Computed values

1. Ce$_{3}$K$_{4}$S$_{8}$ [R$\bar{3}$m]: r²SCAN+rVV10 shortest Ce–S bond length 2.73 Å, shortest K–S bond length 3.01 Å
2. C$_{14}$H$_{30}$CuN$_{8}$O$_{2}$S$_{2}$ [P$\bar{1}$]: r²SCAN+rVV10 shortest O–H bond length 0.99 Å, shortest N–H bond length 1.03 Å, shortest C–H bond length 1.09 Å, shortest C–N bond length 1.17 Å, shortest C–S bond length 1.64 Å, shortest Cu–N bond length 2.00 Å
3. RuScTa [Cmcm]: r²SCAN shortest Ta–Ru bond length 2.62 Å, shortest Sc–Ru bond length 2.81 Å
4. IrMg$_{3}$Pd$_{2}$Sn$_{3}$ [P$\bar{6}$2m]: r²SCAN shortest Mg–Ir bond length 2.67 Å, shortest Mg–Pd bond length 2.78 Å, shortest Ir–Sn bond length 2.82 Å
5. Al$_{7}$Ca$_{3}$Ni$_{2}$ [R$\bar{3}$m]: r²SCAN shortest Ni–Al bond length 2.43 Å, nearest-neighbour Al–Al distance 2.74 Å, shortest Ca–Ni bond length 3.19 Å, shortest Ca–Al bond length 3.24 Å
6. YAuGa3 [I4mm]: r²SCAN shortest Au–Ga bond length 2.46 Å, shortest Y–Ga bond length 3.12 Å
7. Ga$_{4}$Pd$_{2}$RuY [R$\bar{3}$m]: r²SCAN shortest Pd–Ga bond length 2.55 Å, shortest Ru–Ga bond length 2.58 Å, shortest Y–Ga bond length 3.00 Å
8. Ni$_{2}$O$_{15}$P$_{5}$ [P2/c]: r²SCAN+U shortest P–O bond length 1.47 Å, shortest Ni–O bond length 1.96 Å
9. GeK$_{2}$P$_{2}$ [Ibam]: r²SCAN+rVV10 shortest Ge–P bond length 2.35 Å, shortest K–P bond length 3.31 Å
10. Li10PbSi2O10 [C2/m]: r²SCAN shortest Si–O bond length 1.63 Å, shortest Li–O bond length 1.84 Å, shortest Pb–O bond length 2.20 Å
11. Al$_{2}$Ir$_{3}$Mn [P$\bar{3}$m1]: r²SCAN shortest Ir–Al bond length 2.58 Å, shortest Mn–Ir bond length 2.61 Å
12. Al$_{3}$Au$_{4}$La$_{2}$Zn [P$\bar{4}$m2]: r²SCAN shortest Au–Al bond length 2.52 Å, shortest Au–Zn bond length 2.61 Å, shortest La–Au bond length 3.39 Å
13. Nb6WFe [I4/mmm]: r²SCAN shortest Nb–Fe bond length 2.77 Å, shortest Nb–W bond length 2.77 Å, nearest-neighbour Nb–Nb distance 2.83 Å
14. CdHf$_{2}$O$_{8}$Te [Cmmm]: r²SCAN shortest Te–O bond length 1.91 Å, shortest Hf–O bond length 2.02 Å, shortest Cd–O bond length 2.16 Å
15. Ir$_{2}$PtZr [P4/mmm]: r²SCAN shortest Ir–Pt bond length 2.80 Å, shortest Zr–Ir bond length 2.80 Å
16. Al$_{4}$Ga$_{3}$Mo$_{2}$ [C2/m]: r²SCAN shortest Mo–Ga bond length 2.59 Å, nearest-neighbour Al–Al distance 2.64 Å, nearest-neighbour Ga–Ga distance 2.64 Å